crystal & space group & theory & remark & magnetic moment [μB per atom] \\
\hline
Al$_2$S$_3$ & R$\bar{3}$m & HSE06+D3 & - & 0.00 \\
Zr2PtAl3 & R-3m & r²SCAN & - & 0.00 \\
beta-Y$_2$Si$_2$O$_7$ & - & r²SCAN & - & 0.00 \\
Ba$_3$Lu$_2$O$_6$ & I4/mmm & r²SCANh & - & 0.00 \\
PbZrO$_4$ & I4$_1$/a & HSEsol & - & 0.00 \\
K$_2$Zn$_3$S$_4$ & P2/c & r²SCAN & - & 0.00 \\
Ba$_2$ThS$_4$ & Pbam & r²SCAN+rVV10 & - & 0.00 \\
Y3VO6 & R-3 & r²SCAN+U+rVV10 & the magnetic order is undecided & 0.00 \\
Gd$_3$AsS$_2$ & P$\bar{3}$m1 & r²SCAN+rVV10 & - & 0.00 \\
CaMoN$_3$ & C2/m & r²SCAN & - & 0.00 \\
MoFeO4 & P-1, No. 2 & r²SCAN & - & 0.67 \\
CoSeI & Pmmn & r²SCAN+rVV10 & the magnetic order is undecided & 0.03 \\
Li2CoSiO4 & Pna21 & r²SCAN+U & - & 0.00 \\
NdAgZn$_2$ & Pnma & r²SCAN & 4f moments left out & 0.00 \\
Ta$_3$VO$_8$ & Cm & r²SCAN & - & 0.00 \\
Li$_2$CaSiS$_4$ & I$\bar{4}$2m & r²SCAN & - & 0.00 \\
Sc$_3$Sn$_7$ & Cmmm & r²SCAN & - & 0.00 \\
Sr$_4$GaSi$_3$ & Pmm2 & r²SCAN+rVV10 & - & 0.00 \\
double perovskite Sr$_2$MgOsO$_6$ & - & HSE06 & - & 0.00 \\
CsSb$_2$F$_7$ & C2/c & r²SCAN & - & 0.00 \\
Li$_2$SrAg$_2$ & P4/mmm & r²SCAN & - & 0.00 \\
Bi5Cu4S10 & C2/m & PBEsol & - & 0.00 \\
K3AuO & Pm-3m & r²SCAN & - & 0.00 \\
Sc12Co6Al & Im-3 & r²SCAN & - & 0.05 \\